Calculated properties

strontium vanadium sulfide SrVS$_3$ (space group Cmc2$_1$, No. 36) | PBEsol | magnetic moment 0.1 μ_B/atom
Cd2Hg2STe3 (space group P3m1), +0.5% biaxial strain in the (0001) plane | rMS-RPBEl | calculated E$_{gap}$ 0.0 eV
yttrium gallium hydride YGaH$_6$ (space group Fm$\bar{3}$m, No. 225) | PBEsol | incompressibility 45 GPa
Sr3Ca3HfO8 (space group C2/m), +2% uniaxial strain along [001], other dimensions held | PBEsol (remark: doubtful) | direction-averaged hole mass m$_h$ (harmonic mean) 1.162 m_e
zirconium ruthenium aluminum carbide Zr$_4$RuAlC$_2$ (space group P$\bar{6}$m2, No. 187) | PBEsol | average DOS within approximately ±0.2 eV of the Fermi level 0.598 states/eV per atom
ordered NbSe$_{0.75}$S$_{1.25}$ (space group P3m1, No. 156) | LDA (remark: doubtful: it includes the strain energy of another functional's geometry) | total energy with respect to the Cm configuration with 58% unlike-atom pairs 1.130 meV atom⁻¹
Ag2ZnBr2I2 (space group P1) | HSE06 | calculated E$_{gap}$ 3.2 eV
yttrium indium aluminum arsenide YIn$_2$AlAs$_4$ (space group I4/mmm, No. 139) | r2SCAN | mass per unit volume 5.943 g/cc | average nearest-neighbor distance 2.695 Å | a-axis lattice constant 5.702 Å | cell length c 11.09 Å | mean radius of the first coordination shell around the arsenic site 2.784 Å